Computed values

HSE06 predicts that the O→Si⁴⁺→O hop of F around site 31 in a-SiO2 model E (net charge -1, Si-O-Si bond angles of 120° and 120°) has a formation energy E_f with respect to the atom in crystalline silicon and a host of the same charge of -4.09 eV, a reaction energy ΔE for the diffusion step of -0.279 eV and a migration energy of 1.87 eV.
HSE06 (CP2K, on relaxed structures, mesh: 1) predicts that Ca hopping along O-Si⁴⁺-O in amorphous SiO2, model A (around 40: Si-O-Si 128° and 128°) with charge +2 has a formation energy E_f with respect to the atom in crystalline silicon and a host of the same charge of -13.9 eV and a reaction energy ΔE for the diffusion step of -0.048 eV.
HSE06 predicts that As hopping along Si⁰-Ge(for Si³⁺)-O at a Si(110)/SiO2 interface, model A (entry 1: Si-Si 2.33 Å, Si-O-Si 125°) with charge -1 has a formation energy E_f with respect to the atom in crystalline silicon and a host of the same charge of 2.66 eV, a reaction energy ΔE for the diffusion step of -0.555 eV and a migration energy of 0.504 eV.
HSE06 predicts that H hopping along Si⁰-Si¹⁺-O at a thick Si(001)/SiO2 interface, model H (entry 29: Si-Si 2.36 Å, Si-O-Si 145°) with charge +1 has a formation energy E_f with respect to the atom in crystalline silicon and a host of the same charge of -1.46 eV and a migration energy of 1.50 eV.